The (201) surface plane of NiCd in P4/mmm (non-spin-polarized) was studied in r²SCAN, where its surface energy equals 1.28 J/m2.

Within r2SCAN+rVV10, the (001) surface plane of Cs6Ta5ReOCl2F32 in P1 is found to have a surface energy of 0.16 J/m2.

The (10-11) surface plane of TmScO3 in R-3 was studied in r²SCAN, where its surface energy equals 1.63 J/m2.

The (102) surface plane of KBaBi in Pnma was studied in r2SCAN+rVV10, where its surface energy equals 0.46 J/m2.

The (110) surface plane of high-pressure cubic PdF2 was studied in r²SCAN, where its surface energy equals 0.85 J/m2.

Within r²SCAN, the (102) surface plane of Al2GeTe in I-42d is found to have a surface energy of 0.72 J/m2.

The (101) surface plane of Li2PbSiTe4 in I-42m was studied in r2SCAN+rVV10, where its surface energy equals 0.37 J/m2.

The (103) surface plane of MgInAlSnSb4 in I-4 was studied in r²SCAN, where its surface energy equals 0.57 J/m2.

The (01-15) surface plane of rhombohedral GeTe was studied in r²SCAN, where its surface energy equals 0.22 J/m2.

The (211) surface of LiGe in P4/mmm was studied in r²SCAN, where its surface energy equals 0.57 J/m2.

Within r²SCAN, the (100) surface plane of Li2ZnAl2(CN2)5 in C2221 is found to have a surface energy of 0.59 J/m2.

Within GGA-PBEsol, the (10-14) surface plane of YNiAs in P63/mmc (non-spin-polarized) is found to have a surface energy of 1.33 J/m2.

Within r²SCAN, the (11-20) surface plane of rhombohedral BaTiO3 in R3m is found to have a surface energy of 1.16 J/m2.

The (01-11) surface of In2S in P-3m1 was studied in r²SCAN, where its surface energy equals 0.22 J/m2.

Within r²SCAN, the (111) surface of Cs7Lu3Ga4HfO16 in P-4 is found to have a surface energy of 0.69 J/m2.

Within r²SCAN, the (100) surface plane of Mg2HgZnSb4 in P21 is found to have a surface energy of 0.41 J/m2.